1. C (space group Fd-3m), defect pair of a substitutional Be atom and a substitutional N atom, in its lowest form at each charge: HSE06 transition level above the valence band top at a hydrostatic volume change of -1.5% (0/-1) 1.236 eV, transition level above the valence band top at a hydrostatic volume change of +1.5% (0/-1) 1.255 eV, transition level above the valence band top at -2% biaxial strain in the (001) plane in the most favourable orientation (0/-1) 1.199 eV, transition level above the valence band top at +2% biaxial strain in the (001) plane in the most favourable orientation (0/-1) 1.110 eV, transition level above the valence band top at -1% strain under uniaxial stress along [110] in the most favourable orientation (0/-1) 1.240 eV, transition level above the valence band top at +1% strain under uniaxial stress along [110] in the most favourable orientation (0/-1) 1.219 eV
2. monoclinic HfO2 (space group P21/c), La on Hf's site next to W on Hf's site, in its lowest form at each charge: HSE06 (remark: the supercell may bias an open shell's anisotropy; not checked against measurements) transition level above the valence band top at a hydrostatic volume change of -1.5% (+1/0) 3.112 eV, transition level above the valence band top at a hydrostatic volume change of +1.5% (+1/0) 3.123 eV, transition level above the valence band top at +2% biaxial strain in the (001) plane (+1/0) 3.089 eV, transition level above the valence band top at -1% strain under uniaxial stress along [100] (+1/0) 3.136 eV, transition level above the valence band top at +1% strain under uniaxial stress along [100] (+1/0) 3.074 eV